Calculated properties

| formula | case | method | remark | result |
|---|---|---|---|---|
| CHCHCHCO on Ru(0001) | - | r²SCAN+rVV10//rev-vdW-DF2 | the same calculation in rev-vdW-DF2 missed its lab check | formation energy (against CH4(g), H2O(g) and H2(g)) 3.72 eV |
| Rh vacancy in the (100) surface of fcc Rh | in a larger supercell of 175 lattice sites, no surface reconstruction | DFT (PBEsol) | not checked against measurements | formation energy (against the bulk) 0.83 eV |
| MoH2Cp adsorbed on Mo(321) | - | optB88-vdW//rev-vdW-DF2 | the same calculation in rev-vdW-DF2 missed its lab check | formation energy (against Mo(s), CH4(g) and H2(g)) 2.75 eV |